| Compound | Functional | Freeze-out temperature [K] |
|---|---|---|
| GaP with 1×10¹⁴ cm⁻³ Zn at +0.6% strain | effective-mass theory with HSE06 parameters and dopant level, in ionisation statistics | 69.6 |
| strained Si (ε = +0.3%) doped to N_Al = 4 × 10¹³ cm⁻³ | effective-mass theory with HSE06 parameters and dopant level, in ionisation statistics | 57.4 |
| GaP with 1×10¹³ cm⁻³ Mg at +0.5% strain | effective-mass theory with HSE06 parameters and dopant level, in ionisation statistics | 50.8 |
| Si doped with 3×10¹⁴ cm⁻³ B under −0.55% strain | effective-mass theory with HSE06 parameters and dopant level, in ionisation statistics | 61.1 |
| Si with 7×10¹⁴ cm⁻³ Sb at −0.025% strain | effective-mass theory with HSE06 parameters and dopant level, in ionisation statistics | 57.9 |